Computed values

Crystal; Space group; System; Theory; Remark; Result
ordered HfS₀.₅Se₁.₅; P2/m, No. 10; nanosheet, 2 layers; r2SCAN+D3(BJ); -; cleavage energy 0.35 J/m²
NaBaIrH6; F-43m; Ti substituting for Ir, 1 in 4; BLYP; -; "computed widest gap near the Fermi level 1.723 eV; computed gap between filled and empty levels 0.000 eV"
AgInGeS₄; I-4, No. 82; chlorine-for-sulfur substitution, 1 in 20; HSE06; -; "lattice constant a 5.948 Å; lattice constant c 10.07 Å; mean distance from the doped site to its 3 nearest neighbours 2.741 Å; change in volume per atom 1.013 %"
Zr3V3C; Fd-3m; Si substituting for C, 1 in 4; LDA; doubtful: it includes the strain energy of another functional's geometry; substitution energy 1.92 eV
Co₃GaAl₃; R-3m, No. 166; neutral aluminum-on-gallium antisite defect, 28-atom cell, from the pure elements; optB88-vdW; doubtful: it includes the strain energy of another functional's geometry; defect formation energy -0.52 eV
Mg8Ru3RhIr2Au2; Pm; -; PET-OMAD-S (machine-learned potential); -; energy of formation -0.16 eV per atom
wolframite-type magnesium molybdate; -; iron-for-molybdenum substitution, 1 in 4; PBEsol; -; substitution energy 5.80 eV
Hf₅MnFe₄; P4/mmm, No. 123; -; r2SCAN+rVV10; doubtful: it includes the strain energy of another functional's geometry; energy of formation -0.12 eV per atom
ordered Hg₀.₂₅Zn₀.₇₅Se; P3m1, No. 156; gallium-for-mercury substitution, 1 in 4; PBEsol; -; "computed widest gap near the Fermi level 0.414 eV; computed gap between filled and empty levels 0.000 eV"
Sc2NiAs; -; (010) film, about 9 Å thick (on the ordered crystal's own axes), with Au for the outermost Ni; PBEsol; -; "mean distance to the nearest neighbour 2.604 Å; height between the outermost atoms 7.553 Å; distance from a replaced site to the nearest atom of the rest of the film 2.665 Å"
CdHgSSe; Pmn2₁, No. 31; neutral mercury-on-cadmium antisite defect, 32-atom cell, from the pure elements; PET-OMAD-S+D3(BJ) (machine-learned potential); -; defect formation energy 0.75 eV
Ti₃SnC; P4/mbm, No. 127; (100) surface plane, 11.8 Å film; PBEsol; -; density of states within about 0.2 eV of the Fermi level 1.019 states/eV per atom
CoPt2; P-62m; (10-10) surface, 18.9 Å film; HISS; -; "density of states within about 0.2 eV of the Fermi level 0.269 states/eV per atom; spin polarisation near the Fermi level -25.10 %; largest spin moment on one atom 2.567 μB"
Fe5Co4Si3; Imm2; -; SevenNet-0 (machine-learned potential); -; energy of formation -0.40 eV per atom
Ga₂STe₂; Imm2, No. 44; (100) surface plane, 8.2 Å film; HSEsol+SOC; -; computed band gap 2.25 eV
GaAlO₃; Cm, No. 8; nitrogen-for-oxygen substitution (site 1 of 9), 1 in 27; PBEsol; -; substitution energy 4.66 eV
Co₄PdNi; P-6m2, No. 187; (11-20) surface plane, 5.1 Å film; WC; doubtful; spin polarisation near the Fermi level -78.43 %
Ca₂Pt₂In; C2/c, No. 15; (100) surface plane, 14.5 Å film; HSE06; -; computed band gap 0.00 eV
Mg₃Cd₃S₂Te₄; P1, No. 1; selenium-for-tellurium substitution (site 3 of 4), 1 in 12; SOGGA; doubtful: it includes the strain energy of another functional's geometry; substitution energy -0.50 eV
K₂MgGeS₄; C2, No. 5; -; SevenNet-l3i5 (machine-learned potential); -; bulk modulus 25 GPa
Hf₃TiSe₄Te₄; P3m1, No. 156; bismuth-for-selenium substitution (site 3 of 4), 1 in 12; PET-OMat-S (machine-learned potential); doubtful: it includes the strain energy of another functional's geometry; substitution energy 2.67 eV
HfZr2Se2Te4; Cm; -; GAM; doubtful: it includes the strain energy of another functional's geometry; energy of formation -0.55 eV per atom
MnPdO₄; -; nanosheet; HSEsol; -; "computed widest gap near the Fermi level 3.095 eV; computed gap between filled and empty levels 3.095 eV; largest spin moment on one atom 2.844 μB"
Ir₃RhAl₄; I4/mmm, No. 139; germanium-for-aluminum substitution, 1 in 16; HSE06; -; density of states within about 0.4 eV of the Fermi level 0.285 states/eV per atom